Crystal  System  Theory  Remark  Initial-state Bader charge of Hf (no core hole) [e]  Q_Bader of Hf (final state, incl. core-hole charge) [e]
clean m-HfO2(-111)  surface Hf atom (bonded to 6 O, and to O of the adsorbate; 1.3 Å below the adsorbate-free surface's top heavy atom) beside intact adsorbed H2O2, coverage 0.76 per nm²  r2SCAN on r2SCAN+rVV10 geometries  at best metastable, as a reacted form is lower  2.64  2.77